crystal, case, functional, remark, result
low-density amorphous InGaZnO4 (4.75 g/cm³), "Zn atom (bonded to 5 O; 2.43 Å from the defect) at interstitial H (charge +1; as a hydroxyl; nearest metals Zn at 2.3 Å, Zn at 2.4 Å, In at 2.6 Å, Zn at 2.7 Å and Ga at 2.9 Å)", LAK on r2SCAN geometries, such values missed their lab check; a learned potential made the glass, QCC C_Q for Zn-67 -16.5 MHz
amorphous phase of In-Ga-Zn-O with 3:1:1 cation stoichiometry, "Zn atom (bonded to 4 O at 1.95 to 2.09 Å), quenched sample no. 4, free of defects", r²SCAN, such values missed their lab check; a learned potential made the glass, QCC C_Q for Zn-67 20.0 MHz; EFG asymmetry parameter η 0.73
amorphous phase of In-Ga-Zn-O with 1:2:1 cation stoichiometry, "Zn atom (bonded to 4 O; 3.94 Å from the defect) at an O vacancy holding one H (charge -1; as H on metal; the missing O was bonded to 3 Ga; nearest metals In at 1.6 Å, Zn at 1.7 Å, In at 2.6 Å, Ga at 2.7 Å and Zn at 3.9 Å)", r²SCAN, "such values missed their lab check; a learned potential made the glass; metals trap two of the electrons, and in HSE06 such forms are almost never as stable as charge +1; the sign means little, as η is near 1", QCC C_Q for Zn-67 -23.5 MHz; EFG asymmetry parameter η 0.90
amorphous In-Zn-O with In:Zn = 1:5, "Zn atom (bonded to 4 O; 3.92 Å from the defect) at an O vacancy (charge 0; the missing O was bonded to 4 Zn; nearest metals Zn at 1.4 Å, Zn at 1.7 Å, Zn at 2.1 Å, Zn at 2.5 Å and Zn at 3.6 Å)", HSE06 on r2SCAN geometries, such values missed their lab check; a learned potential made the glass, QCC C_Q for Zn-67 -24.4 MHz